Calculated properties

With CCSD(T)//ωB97X-D3(BJ), we obtain for gas-phase FeBr2⁺ production via e⁻ + FeBr2(CO) → FeBr2⁺ + CO + 2e⁻ (remark: not checked against measurements) a thermodynamic threshold energy at 0 K of 10.28 eV.
Calculations on the SbFCl⁺ + F + 2e⁻ channel in electron ionization of gaseous SbF2Cl with ωB97M-V//ωB97X-D3(BJ) (remark: not checked against measurements) yield a thermodynamic threshold energy at 0 K of 13.23 eV.